PuNa₂RbF₆ (R3, no. 146) was studied in HSE, where its computed electronic band gap equals 3.8 eV.
In₂Te₃ (diindium tritelluride) (C2/m, no. 12) was studied in HSE, where its computed electronic band gap equals 0.1 eV. Measurements on In2Te3 (α, F-43m) find a band gap of 1.1 eV (298 K).